pair of neutral Ar and Sn atoms in vacuum, lowest unrestricted SCF solution located / scalar-relativistic r2SCAN / ⟨S**2⟩ at r = 0.6 Å: 2.03 / ⟨S**2⟩ at r = 0.7 Å: 2.01 / ⟨S**2⟩ at r = 0.8 Å: 2.01 / ⟨S**2⟩ at r = 0.9 Å: 2.01 / ⟨S**2⟩ at r = 1 Å: 2.01 / ⟨S**2⟩ at r = 1.1 Å: 2.01
adsorbate-free Ru (0001) facet, Cl atom (bonded to Ga, and to Ru of the surface; one of 3 alike) of intact adsorbed GaCl3, coverage 0.99 × 10¹⁴ cm⁻² / r2SCAN ΔSCF on r2SCAN+rVV10 geometries (remark: its lab check passed, but had no case like this; at best metastable, as a reacted form is lower) / Fermi-referenced Cl 2p3/2 XPS binding energy calibrated to a single measured peak: 198.64 eV
alpha-AlF3 (space group R-3c), W on Al's site / DD-RSH-CAM / emission FWHM at room temperature for hole capture in charge state 0: 0.90 eV
thermal ALD of TiSi2 on Si-terminated C54-TiSi2(111) from Ti(N(CH3)2)4, then SiH4, then H2, doses: 10 Pa for 2 s then 100 Pa for 10 s then 100 Pa for 10 s, with 5 s purges / a mean-field microkinetic model on RPBE//rev-vdW-DF2 (worse than guessing on published processes) (remark: this model missed its lab check; growth from the precursor alone may be false; the model has no sink for the precursor's carbon, so any that stays limits growth; saturation is unsure, as dense layers rebuild the surface; no growth of TiSi2; that may be false, as this functional puts deposition too far uphill) / net number of Si atoms deposited per unit area per cycle at 400 °C: 0.00 atoms/nm² / net number of Ti atoms deposited per unit area per cycle at 400 °C: 0.00 atoms/nm²
cubic Rh (space group Fm3̄m), self-supporting film (orientation (100), thickness 2.28 nm), thickness 12 ML, temperature 300 K, current direction [011] / DFT-r2SCAN (remark: not checked against measurements) / width-normalized ballistic conductance at ΔEF = -0.2 eV: 51.7 G₀/nm / width-normalized ballistic conductance at ΔEF = -0.1 eV: 52.8 G₀/nm / width-normalized ballistic conductance at ΔEF = +0.1 eV: 53.1 G₀/nm / width-normalized ballistic conductance at ΔEF = +0.2 eV: 53.7 G₀/nm
wurtzite CoO(0001) with 5.7 bridging OH per nm² (a model of native cobalt oxide), reaction O-H* + Ru(tmm)(CO)3 → O-Ru(CO)3(tmm·H)* (Ru(tmm)(CO)3 = tricarbonyl(trimethylenemethane)ruthenium) at a full inhibitor layer of acetic acid (bound by AcOH + OH* → C2H3O2* + H2O; 5.7 per nm²), less one molecule per cell,, 1.40 nm² periodic slab, gas held at 10 Pa / transition-state theory on r2SCAN+rVV10 (remark: not checked against measurements; a higher saddle may lie on the way; an unconfirmed saddle; other bonds change too; with estimated vibrations) / log10 of the rate constant of the reverse reaction in s⁻¹ at 250 °C: -5.2
phosphorus substituting for a single nickel atom 0.7 Å beneath the nickel-terminated (100) surface of delta-Ni₂Si, shortest axis b, longest axis c / rev-vdW-DF2 (remark: this method missed its lab check on pure metals) / segregation energy ΔE_seg referenced to a like site 3.8 Å beneath the surface (negative values favour this site): -0.58 eV
an isolated pair of neutral Cu and Sr atoms, lowest electronic state found, spin-unrestricted / scalar-relativistic r2SCAN / ⟨S**2⟩ at r = 2 Å: 0.76 / ⟨S**2⟩ at r = 2.2 Å: 0.76 / ⟨S**2⟩ at r = 2.4 Å: 0.76
amorphous multicomponent oxide with In, Ga and Zn cations in a mole ratio of 2:1:2, O atom (neighbours Ga at 1.86 Å (which has 4 O), Ga at 2.04 Å (5 O), Zn at 2.12 Å (4 O), In at 2.24 Å (6 O)), defect-free quenched configuration #2, spectral broadening 1 eV, measured ZnO peak used as the energy calibration standard / LAK with a full core hole on r2SCAN geometries (remark: such values missed their lab check; a learned potential made the glass) / oxygen K-edge photoabsorption onset (defined by σ reaching 0.25 Mb): 532.63 eV / center of gravity of the O K-edge absorption from 528 to 548 eV: 538.69 eV / O K-edge XANES peak energy (peak 1 of 2): 534.8 eV / O K-edge absorption peak energy (2nd of 2 peaks): 541.9 eV
bare (110) face of tungsten, reaction MoF6 → MoF5* + F* at a full inhibitor layer of aniline (bound by aniline → C6H6N* + ½ H2; 2.0 per nm²), surface cell area 1.48 nm² / rev-vdW-DF2//r2SCAN+rVV10 (remark: not checked against measurements; an unconfirmed saddle) / transition-state energy relative to the separated reactants: -3.34 eV / reaction barrier from the adsorbed state: 0.31 eV / change in transition-state energy due to the inhibitor (inhibited − uninhibited, most favorable site on each): -0.73 eV
clean GaN(101̄0) surface, etch step CHF3(g) → CF2 (near the surface, with no covalent bond to it) + F (on 1 Ga) + H (on 1 N) (CHF3 breaking its C-F bond), cell area 0.99 nm² / HSE06-D3(BJ)//r2SCAN+rVV10 (remark: not checked against measurements) / activation energy Ea with respect to the adsorbed reactant state: 0.75 eV / transition-state energy relative to the separated reactants: 0.26 eV / Ea,rev: 0.32 eV / overall energy barrier (largest rise from any state to a later one): 0.75 eV
zinc-blende GaAs (space group F-43m), Cl on As's site, charge +2, no free-carrier scattering, 1e20 defects/cm³ / HSE06 (partly with r2SCAN force constants) + T-matrix and Boltzmann transport (remark: the same calculation in r2SCAN missed its lab check on dopants that give free carriers; the defect's scattering is probably a little low; rough, as a distortion around the defect is nearly unstable) / mean phonon relaxation rate due to defect scattering at 0.5 THz: 0.30 ns⁻¹ / mean phonon relaxation rate due to defect scattering at 1 THz: 12 ns⁻¹ / mean phonon relaxation rate due to defect scattering at 1.5 THz: 210 ns⁻¹ / mean phonon relaxation rate due to defect scattering at 2 THz: 25 ns⁻¹ / mean phonon relaxation rate due to defect scattering at 3 THz: 77 ns⁻¹ / mean phonon relaxation rate due to defect scattering at 4 THz: 140 ns⁻¹
bond cleavage in gaseous ZrH₂F₂⁻ yielding ZrH₂F⁻ and a neutral F atom / ωB97M-V//ωB97X-D3(BJ) (remark: not checked against measurements; a ground state's spin is unsure) / dissociation energy at 0 K: 6.96 eV
B2 AuY, r2SCAN lattice parameters and atomic positions / r2SCAN + Boltzmann transport with a constant mean free path (remark: this method missed its lab check; the bands' parts of the mean Hall coefficient nearly cancel, so unequal scattering could change even its sign) / Hall carrier concentration nH at 295 K (from the magnitude of the mean RH): 9.25 ×10²² cm⁻³ / Hall mobility μH at 295 K per nanometer of mean free path: 0.557 cm2/V·s
cubic AlPt (space group P2₁3), vacancy-mediated Pt self-diffusion jump, 3.02 Å hop along (0.19, -0.31, 0.5) in fractional coordinates / RPBE (remark: not checked against measurements) / migration energy Em: 2.08 eV
gas-phase reaction Rh(Me-amd)(C2H4)2 → Rh(C2H4)2 + Me-amd, Me-amd: N,N'-dimethylacetamidinato / ωB97M(2)//PBE0-D3(BJ) (remark: not checked against measurements; far from the other functionals) / bond dissociation enthalpy at 298 K: 351.4 kJ/mol